crystal & space group & case & method & result \\
\hline
Ca2Ti2SnSiO10 & C2 & +2.25% biaxial strain in the (010) plane, other dimensions held & DSH & computed smallest direct gap 5.778 eV \\
Be$_{2}$P$_{4}$SiSn & I$\bar{4}$ & +3% (001) biaxial strain & M06-SX & computed smallest direct gap 1.923 eV \\
AlNbO$_{4}$ & Pnc2 & uniaxial [100] strain of +2.4% & DFT (r2SCAN) & computed smallest direct gap 3.706 eV \\
Ag$_{2}$SeTeTl$_{2}$ & P$\bar{6}$m2 & - & HISS & computed smallest direct gap 0.441 eV; hole mass (harmonic mean over directions) 0.134 m_e \\
K$_{6}$O$_{2}$Te & P$\bar{3}$1m & in the K$_{6}$O$_{2}$Se lattice & DFT (PBEsol) & computed smallest direct gap 1.026 eV \\
ordered Si$_{0.5}$Sn$_{0.5}$ & Pnnm & - & hybrid DFT (HSE06) & computed smallest direct gap 0.746 eV \\
Si$_{5}$Sn & P3m1 & (0001) plane strained biaxially by +3%, remaining dimensions unchanged & B3PW91 & computed smallest direct gap 1.269 eV \\
PbSeTeZn & R3m & - & B3LYP+SOC & computed smallest direct gap 1.560 eV \\